Simulation summary

KLiHgS2 (space group P3m1) by DD-RSH-CAM with spin-orbit coupling -> offset of the lowest direct gap above the band gap calculated with DD-RSH-CAM 0.00 eV